formula; space group; case; theory; remark; isotropic ⁸⁹Y hyperfine coupling a [MHz]; axial ⁸⁹Y hyperfine coupling b (A∥ = a + 2b) [MHz]
cubic yttria; Ia-3; substitutional zinc impurity at the yttrium site, charge +2, spin 3/2, on the Y site with 6 O at a mean 2.28 Å, about C3 symmetry, nucleus: Y with 6 O at 2.21 to 2.36 Å, 2.31 Å from the atom with the most spin, mean of 3 alike; PBEsol on HSE06 geometries; "a lower, rearranged state exists; the ground state is unsure; the isotropic part lacks core polarization"; 1.99; -0.09